{"formula": "adsorbed CF₄ on amorphous InGaZnO₄ at an OH coverage of 6.9 groups per nm²", "case": "non-dissociative adsorption, θ = 0.86 nm⁻²", "xc": "rev-vdW-DF2//r²SCAN+rVV10", "remark": "not checked against measurements; one small patch, and a learned potential made the glass; the surface is metastable, as it has a lower form", "adsorption energy (negative if bound) [eV]": -0.22}
{"formula": "otherwise chlorine-terminated Si(001)-2×1 surface", "case": "reaction SiH3Cl(g) → SiH2Cl* + H* (dissociative adsorption) at the two atoms of one dimer (bare Si and bare Si), periodic cell with a 2.36 nm² cross section", "xc": "RPBE//r²SCAN+rVV10", "remark": "r2SCAN+rVV10 missed its lab check on barriers", "activation barrier (from the adsorbed state) [eV]": 0.18, "transition-state energy (relative to the separated reactants) [eV]": 0.15, "reverse barrier [eV]": 1.76}
{"formula": "α-cristobalite SiO2(101) with 4.9 single silanols per nm²", "case": "etch step (*NH)(*O)2SiF + HF(g) + H2O(g) → (*NH)(*O)SiF2 + *OH + H2O(g) (HF breaking the Si-O back bond, with H2O as the proton's relay; NH in place of one of the site's O neighbours), 1.63 nm² cell", "xc": "HSE06-D3(BJ)//r²SCAN+rVV10 with a CCSD(T) cluster correction", "remark": "r2SCAN+rVV10 missed its lab check on barriers; a better way to the gas may need less", "overall barrier (largest rise from any state to a later one, desorption included) [eV]": 1.35}
{"formula": "CF₃CHO adsorbate on Rh(211)", "xc": "detailed balance with unit sticking on optB88-vdW//rev-vdW-DF2", "remark": "the same calculation in rev-vdW-DF2 missed its lab check on binding energies", "log10 of the desorption rate constant in s⁻¹ (200 °C)": 1.0, "log10 of the desorption rate constant in s⁻¹ (300 °C)": 3.9, "log10 of the desorption rate constant in s⁻¹ (400 °C)": 5.9}
{"formula": "rutile TiO2", "case": "(111) film strained 50% of the way to the lattice of SnO2, space group Cc, the ideal rutile cell's axes a ≤ b", "xc": "LDA", "remark": "the same calculation in r2SCAN+rVV10 missed its lab check; the cell is polar, so this may be a frozen ferroelectric's response; r2SCAN+rVV10 missed a lab check of how strain shifts anatase's soft mode; undoped rutile TiO2 comes out much too soft", "soft-mode frequency along a [cm-1]": 97, "soft-mode frequency along b [cm-1]": 97, "soft-mode frequency along c [cm-1]": 62, "soft-mode share of the ionic permittivity along a": 0.19, "soft-mode share of the ionic permittivity along b": 0.19, "soft-mode share of the ionic permittivity along c": 0.59}
{"formula": "interstitial H near the interface of SiO₂ on the polar faces of 4H-SiC", "case": "2.0 Å into the amorphous SiO2 from interface 2, the C face, (000-1), of 4H-SiC against SiO2, bonded to 1 O at charge +1, bonded to 1 C at charge -1", "xc": "r²SCAN", "remark": "one site in one model; the H stays a proton, with its electrons on the stack's own atoms; its depth differs with its charge; the same calculation in HSE06 missed its lab check", "effective correlation energy U (charge 0) [eV]": 0.04}
{"formula": "a single Cu adatom on chlorinated monoclinic HfO2(-111), with 2.3 terminal Cl and 6.9 bridging Cl per nm²", "case": "including any reaction with the surface", "xc": "HSE06+D3(BJ)//r²SCAN+rVV10", "remark": "the same calculation in r2SCAN+rVV10 missed its lab check; it reacts with the surface, and a lower structure may well be missing", "binding energy against the free atom (positive if bound) [eV]": 1.77}
{"formula": "gas-phase reaction NbCl2 → NbCl + Cl", "xc": "PBE0-D3(BJ)", "remark": "not checked against measurements", "bond dissociation enthalpy at 298 K [kJ/mol]": 484.0, "reaction entropy at 298 K and 1 bar [J/(mol K)]": 118}